First-principles data

formula; space group; system; measured; theory; remark; net moment [μB/atom]
Fe3PtNi2; Pmma; -; -; HSE; -; 1.84
TaMnNi5Rh; Pmmm; [010] axis strained uniaxially by +1.6%; -; MS1; -; 0.73
Co3Mo3Pt2; Pmm2; -; -; SOGGA; -; 0.26
CrI3; Pm-3m; -; CrI3 (phase not stated): saturation moment per atom 0.775 μB (approximate); GGA-PBEsol; -; 0.97
MnNiP; P4/nmm; -; -; GGA-PBEsol; -; 0.67
MnNiSn; F-43m; -; -; LDA; -; 1.02
BaFeSeO6; C2; +−+− spin arrangement; -; LDA+U; -; 0.00
Pb2YFe3O8; P4/mmm; -; -; r²SCAN; -; 1.04
LaSm5IrSe2; Amm2; on the lattice of LaLu5IrSe2; -; HSE; -; 3.74
Co2Si; Fm-3m; -; -; r2SCAN+SOC; -; 0.31
CaMn3SiGe3O12; R-3; -; -; MS1; not the ground state; 0.75
MnFe11Ir4; Pm-3m; -0.8% biaxial strain in the (001) plane; -; GGA-PBEsol; -; 2.09